At the r2SCAN level, Co2Ga3 (P-3m1) shows a width of the hyperbolic range of photon energy of 0.00 eV, a chroma C* of 2, a lightness L* of 68, a redness a* of 2, a yellowness b* of 0.0 and a least plasma energy over polarisations of 4.12 eV.

Experimentally, LaC2 (CaC2 type, I4/mmm) has a density of 5.32 g/cm³. According to r2SCAN, lanthanum carbide (LaC2) (Immm) has a density of 5.50 g/cm³, an energy above competing phases of -47 meV/atom, a cohesive energy of 6.74 eV/atom and a states at Fermi level of 0.30 per eV per atom.